At the transition-state theory on r²SCAN+rVV10 level, the reaction Sn-O-H* + HfCl4 → Sn-O-HfCl3* + HCl (next cycle's ligand exchange; following O-H* + SnCl4 → O-SnCl3* + HCl and then O-SnCl3* + H2O → O-SnCl2(OH)* + HCl and then O-SnCl2(OH)* + H2O → O-SnCl(OH)2* + HCl and then O-SnCl(OH)2* + H2O → O-Sn(OH)3* + HCl; the grafted Sn is bonded to one O and one OH of the surface) on SiO₂(101) surface (α-cristobalite) bearing 4.9 OH/nm² as single silanols (1.63 nm² slab cell) (remark: this method missed its lab check on barriers; a lower path may exist; the products lie above the transition state) shows a log10(k/s⁻¹) from the adsorbed state at 100 °C of 0.3, a log10(k/s⁻¹) from the adsorbed state at 200 °C of 3.2, a log10(k/s⁻¹) from the adsorbed state at 300 °C of 5.0 and a log10(k/s⁻¹) from the adsorbed state at 400 °C of 6.3. According to transition-state theory on rev-vdW-DF2//r²SCAN+rVV10, the reaction AsH3(g) → AsH2* + H* (dissociative adsorption) at the two atoms of one dimer (bare Si and bare Si) on 2×1-reconstructed clean Si(001) surface at −1.5% biaxial in-plane strain (2.29 nm² slab cell) (remark: r2SCAN+rVV10 missed its lab check on barriers) has a log10(k/s⁻¹) from the adsorbed state at 800 °C of 10.2 and a log10(k/s⁻¹) from the adsorbed state at 1000 °C of 10.6. According to transition-state theory on HSE06-D3(BJ)//r²SCAN+rVV10, the reaction SiH3* + H* → SiH2* + H2(g) (elimination from an adsorbed fragment; the group's H leaves with the other site's H, and its Si atom bonds to that site) at neighbouring atoms of two dimers in one row (Ge-SiH3 and Ge-H) on otherwise H-covered Si(001)-2×1 (2.36 nm² cell) (remark: not checked against measurements) has a log10 of the rate constant in s⁻¹ at 400 °C of -3.4, a log10 of the rate constant in s⁻¹ at 600 °C of 0.9, a log10 of the rate constant in s⁻¹ at 800 °C of 3.5 and a log10 of the rate constant in s⁻¹ at 1000 °C of 5.4.